Calculated properties

| Formula | Space group | System | Theory | Result |
|---|---|---|---|---|
| Mo2GaB2 | Cmmm, No. 65 | no spin | r2SCAN | ΔH_f -0.31 eV atom⁻¹ |
| Cu3Be2O5 | P42/mmc, No. 131 | - | r2SCAN+U | bulk modulus K 187 GPa |
| Pb3YBiSe3 | Pm-3m, No. 221 | - | r2SCAN+rVV10 | ΔH_f -0.75 eV atom⁻¹ |
| Mn4N3 | C2/m, No. 12 | - | r2SCAN | cell volume per atom 10.2 Å3/atom |